Computed values

3C-SiC, iron at the silicon position, charge q = 0, n_def = 1×10²⁰ cm⁻³ | r²SCAN + T-matrix and Boltzmann transport (remark: this method missed its lab check) | mean phonon-defect scattering rate from the force-constant change alone (2 THz): 0.032 ns⁻¹ | mean phonon-defect scattering rate from the force-constant change alone (3 THz): 0.17 ns⁻¹ | mean phonon-defect scattering rate from the force-constant change alone (4 THz): 0.58 ns⁻¹ | mean phonon-defect scattering rate from the force-constant change alone (6 THz): 3.1 ns⁻¹ | mean phonon-defect scattering rate from the force-constant change alone (8 THz): 16 ns⁻¹ | mean phonon-defect scattering rate from the force-constant change alone (12 THz): 29 ns⁻¹
GaN, aluminum at the gallium position, charge q = 0, n_def = 1×10²⁰ cm⁻³ | r²SCAN + T-matrix and Boltzmann transport (remark: this method missed its lab check) | mean phonon-defect scattering rate from the force-constant change alone (1 THz): 0.00096 ns⁻¹ | mean phonon-defect scattering rate from the force-constant change alone (1.5 THz): 0.0049 ns⁻¹ | mean phonon-defect scattering rate from the force-constant change alone (2 THz): 0.016 ns⁻¹ | mean phonon-defect scattering rate from the force-constant change alone (3 THz): 0.11 ns⁻¹ | mean phonon-defect scattering rate from the force-constant change alone (4 THz): 0.79 ns⁻¹ | mean phonon-defect scattering rate from the force-constant change alone (6 THz): 6.2 ns⁻¹
cubic diamond (C), substitutional hafnium dopant, charge q = 0, n_def = 1×10²⁰ cm⁻³ | HSE06 (partly with r²SCAN force constants) + T-matrix and Boltzmann transport (remark: the same calculation in r2SCAN missed its lab check; from a small supercell, whose images affect the defect strongly) | mean phonon-defect scattering rate from the force-constant change alone (4 THz): 0.42 ns⁻¹ | mean phonon-defect scattering rate from the force-constant change alone (6 THz): 2.2 ns⁻¹ | mean phonon-defect scattering rate from the force-constant change alone (8 THz): 7.7 ns⁻¹ | mean phonon-defect scattering rate from the force-constant change alone (12 THz): 120 ns⁻¹ | mean phonon-defect scattering rate from the force-constant change alone (16 THz): 200 ns⁻¹ | mean phonon-defect scattering rate from the force-constant change alone (24 THz): 140 ns⁻¹
β-Ga₂O₃, lanthanum at the gallium position, octahedral Ga position, charge q = 0, defect density 1e20 cm⁻³ | PBEsol (partly with r²SCAN force constants) + T-matrix and Boltzmann transport (remark: the same calculation in r2SCAN missed its lab check; the longest shear waves are probably too slow) | mean phonon-defect scattering rate from the force-constant change alone (1 THz): 2.3 ns⁻¹
sapphire (Al₂O₃), lead at the aluminum position, N_defect = 1e20 cm^-3, charge state +1, free-carrier scattering omitted | HSE06 (partly with r²SCAN force constants) + T-matrix and Boltzmann transport (remark: the same calculation in r2SCAN missed its lab check on dopants that give free carriers; the defect's scattering is probably a little low) | mean phonon-defect scattering rate from the force-constant change alone (2 THz): 0.30 ns⁻¹ | mean phonon-defect scattering rate from the force-constant change alone (3 THz): 1.7 ns⁻¹ | mean phonon-defect scattering rate from the force-constant change alone (4 THz): 6.0 ns⁻¹ | mean phonon-defect scattering rate from the force-constant change alone (6 THz): 55 ns⁻¹ | mean phonon-defect scattering rate from the force-constant change alone (8 THz): 110 ns⁻¹ | mean phonon-defect scattering rate from the force-constant change alone (12 THz): 140 ns⁻¹
c-BAs, aluminum at the boron position, charge q = 0, n_def = 1×10²⁰ cm⁻³ | r²SCAN + T-matrix and Boltzmann transport (remark: this method missed its lab check) | mean phonon-defect scattering rate from the force-constant change alone (1.5 THz): 0.14 ns⁻¹ | mean phonon-defect scattering rate from the force-constant change alone (2 THz): 0.49 ns⁻¹ | mean phonon-defect scattering rate from the force-constant change alone (3 THz): 3.7 ns⁻¹ | mean phonon-defect scattering rate from the force-constant change alone (4 THz): 42 ns⁻¹ | mean phonon-defect scattering rate from the force-constant change alone (6 THz): 58 ns⁻¹ | mean phonon-defect scattering rate from the force-constant change alone (8 THz): 28 ns⁻¹
zinc-blende BN, fluorine at the nitrogen position, charge state +1, 1 unpaired electron, free-carrier scattering neglected, defect concentration 1 × 10²⁰ cm⁻³ | r²SCAN + T-matrix and Boltzmann transport (remark: this method missed its lab check on dopants that give free carriers; the defect's scattering is probably a little low; leaves out scattering by the defect's spin or reorientation; rough, as an atom is too loosely held to be harmonic) | mean phonon-defect scattering rate from the force-constant change alone (3 THz): 380 ns⁻¹ | mean phonon-defect scattering rate from the force-constant change alone (4 THz): 9.6 ns⁻¹ | mean phonon-defect scattering rate from the force-constant change alone (6 THz): 6.6 ns⁻¹ | mean phonon-defect scattering rate from the force-constant change alone (8 THz): 28 ns⁻¹ | mean phonon-defect scattering rate from the force-constant change alone (12 THz): 82 ns⁻¹ | mean phonon-defect scattering rate from the force-constant change alone (16 THz): 120 ns⁻¹
AlN, arsenic at the aluminum position, N_defect = 1e20 cm^-3, charge state +2, free-carrier scattering omitted | PBEsol (partly with r²SCAN force constants) + T-matrix and Boltzmann transport (remark: the same calculation in r2SCAN missed its lab check on dopants that give free carriers; the defect's scattering is probably a little low) | mean phonon-defect scattering rate from the force-constant change alone (2 THz): 0.070 ns⁻¹ | mean phonon-defect scattering rate from the force-constant change alone (3 THz): 0.43 ns⁻¹ | mean phonon-defect scattering rate from the force-constant change alone (4 THz): 1.4 ns⁻¹ | mean phonon-defect scattering rate from the force-constant change alone (6 THz): 9.8 ns⁻¹ | mean phonon-defect scattering rate from the force-constant change alone (8 THz): 34 ns⁻¹ | mean phonon-defect scattering rate from the force-constant change alone (12 THz): 36 ns⁻¹
zinc-blende GeSi (F4̄3m), sodium at an interstitial site, ordered model, q = +1, n_def = 1×10²⁰ cm⁻³, without phonon-carrier scattering | HSE06 (partly with r²SCAN force constants) + T-matrix and Boltzmann transport (remark: the same calculation in r2SCAN missed its lab check on dopants that give free carriers; the real, disordered material conducts heat much less well) | mean phonon-defect scattering rate from the force-constant change alone (0.5 THz): 0.0026 ns⁻¹ | mean phonon-defect scattering rate from the force-constant change alone (1 THz): 0.045 ns⁻¹ | mean phonon-defect scattering rate from the force-constant change alone (1.5 THz): 0.27 ns⁻¹ | mean phonon-defect scattering rate from the force-constant change alone (2 THz): 1.2 ns⁻¹ | mean phonon-defect scattering rate from the force-constant change alone (3 THz): 33 ns⁻¹ | mean phonon-defect scattering rate from the force-constant change alone (4 THz): 78 ns⁻¹
wurtzite ZnO (P63mc), As on Zn's site, charge +1, no free-carrier scattering, 1e20 defects/cm³ | r²SCAN + T-matrix and Boltzmann transport (remark: this method missed its lab check on dopants that give free carriers; the defect's scattering is probably a little low) | mean phonon-defect scattering rate from the force-constant change alone (1.5 THz): 28 ns⁻¹ | mean phonon-defect scattering rate from the force-constant change alone (2 THz): 100 ns⁻¹ | mean phonon-defect scattering rate from the force-constant change alone (3 THz): 64 ns⁻¹ | mean phonon-defect scattering rate from the force-constant change alone (4 THz): 68 ns⁻¹
zinc-blende GaP (F-43m), Al on Ga's site, neutral, 1e20 defects/cm³ | r²SCAN + T-matrix and Boltzmann transport (remark: this method missed its lab check) | mean phonon-defect scattering rate from the force-constant change alone (0.5 THz): 7.6e-05 ns⁻¹ | mean phonon-defect scattering rate from the force-constant change alone (1 THz): 0.0015 ns⁻¹ | mean phonon-defect scattering rate from the force-constant change alone (1.5 THz): 0.011 ns⁻¹ | mean phonon-defect scattering rate from the force-constant change alone (2 THz): 0.049 ns⁻¹ | mean phonon-defect scattering rate from the force-constant change alone (3 THz): 1.1 ns⁻¹
ZnInGaO4 (R3m), Mg on Zn's site, ordered model, neutral, 1e20 defects/cm³ | PBEsol (partly with r²SCAN force constants) + T-matrix and Boltzmann transport (remark: the same calculation in r2SCAN missed its lab check; the real, disordered material conducts heat much less well) | mean phonon-defect scattering rate from the force-constant change alone (0.5 THz): 0.00034 ns⁻¹ | mean phonon-defect scattering rate from the force-constant change alone (1 THz): 0.0053 ns⁻¹ | mean phonon-defect scattering rate from the force-constant change alone (1.5 THz): 0.034 ns⁻¹ | mean phonon-defect scattering rate from the force-constant change alone (2 THz): 0.13 ns⁻¹ | mean phonon-defect scattering rate from the force-constant change alone (3 THz): 4.2 ns⁻¹ | mean phonon-defect scattering rate from the force-constant change alone (4 THz): 7.0 ns⁻¹
InP, boron at an interstitial site, N_defect = 1e20 cm^-3, charge state +1, free-carrier scattering omitted | PBEsol (partly with r²SCAN force constants) + T-matrix and Boltzmann transport (remark: the same calculation in r2SCAN missed its lab check on dopants that give free carriers; the defect's scattering is probably a little low) | mean phonon-defect scattering rate from the force-constant change alone (0.5 THz): 0.069 ns⁻¹ | mean phonon-defect scattering rate from the force-constant change alone (1 THz): 3.8 ns⁻¹ | mean phonon-defect scattering rate from the force-constant change alone (1.5 THz): 66 ns⁻¹ | mean phonon-defect scattering rate from the force-constant change alone (2 THz): 50 ns⁻¹ | mean phonon-defect scattering rate from the force-constant change alone (3 THz): 69 ns⁻¹
GaAs, bromine at the arsenic position, N_defect = 1e20 cm^-3, charge state +2, free-carrier scattering omitted | PBEsol (partly with r²SCAN force constants) + T-matrix and Boltzmann transport (remark: the same calculation in r2SCAN missed its lab check on dopants that give free carriers; the defect's scattering is probably a little low) | mean phonon-defect scattering rate from the force-constant change alone (0.5 THz): 0.065 ns⁻¹ | mean phonon-defect scattering rate from the force-constant change alone (1 THz): 1.4 ns⁻¹ | mean phonon-defect scattering rate from the force-constant change alone (1.5 THz): 14 ns⁻¹ | mean phonon-defect scattering rate from the force-constant change alone (2 THz): 36 ns⁻¹ | mean phonon-defect scattering rate from the force-constant change alone (3 THz): 57 ns⁻¹ | mean phonon-defect scattering rate from the force-constant change alone (4 THz): 100 ns⁻¹